DFT results

Task: estimate the HSE06 ΔSCF on r2SCAN+rVV10 geometries result for a C atom (bonded to 2 H, O and C) of intact adsorbed EtOH on hydroxylated α-Al2O3(0001) (5.1 terminal OH/nm², 5.1 bridging OH/nm²) (coverage 0.73 per nm²) (remark: a bond of the surface opens).
Answer: core-level C 1s binding energy (from the vacuum level of the adsorbate-free surface, calibrated to one measured line) 293.43 eV